DFT results

Compound, Space group, Theory, Result
Ti4Au2CN, "P-3m1, trigonal", DFT-r2SCAN, states at Fermi level with spin-orbit coupling 0.49 per eV per atom
YIr3B4, P63/m, DFT-r2SCAN, states at Fermi level with spin-orbit coupling 0.10 per eV per atom; cohesive energy with spin-orbit coupling 6.54 eV/atom
CoRh6Pt2, "C2/m, monoclinic", DFT-r2SCAN, states at Fermi level with spin-orbit coupling 1.25 per eV per atom; cohesive energy with spin-orbit coupling 5.18 eV/atom
Sr2AuGa3, Pmm2, DFT-r2SCAN, states at Fermi level with spin-orbit coupling 0.29 per eV per atom
V9Au2Al, "Pmmm, orthorhombic", DFT-r2SCAN, states at Fermi level with spin-orbit coupling 0.99 per eV per atom
Sr2Au3Ga4Bi, P-4m2, DFT-r2SCAN, states at Fermi level with spin-orbit coupling 0.34 per eV per atom
Ba4Cd3Tl, I4/mmm, DFT-r2SCAN, states at Fermi level with spin-orbit coupling 0.74 per eV per atom
IrPt3Si4, "Pm, monoclinic", DFT-r2SCAN, states at Fermi level with spin-orbit coupling 0.22 per eV per atom; cohesive energy with spin-orbit coupling 5.77 eV/atom